Calculated properties

1. hydroxylated (101) face of α-cristobalite SiO2 with 4.9 OH nm⁻² present as single silanols, band of the bend of OH bonded to Si (mixed with the Si-O stretch of OH bonded to Si; bend of CH bonded to two C and Hf; one mode per cell) at the reacting site after the step O-H* + HfCp2Me2 → O-Hf(C5H5)2Me* + CH4, 1.6 nm² cell: DFT-PBEsol (remark: not checked against measurements; the product may have lower forms) absolute IR intensity A per cell (E-field perpendicular to the surface) 77 km/mol
2. dimerized Si(100) slab (2×1 reconstruction, one terminal H per dimer atom), band of the B-H stretch of BH bonded to B and Si (one mode per cell) at the reacting site after the step Si-H* + B2H6 → Si-B2H5* + H2, 1.2 nm² cell: DFT-PBEsol (remark: not checked against measurements; the product may have lower forms) absolute IR intensity A per cell (E-field perpendicular to the surface) 6.4 km/mol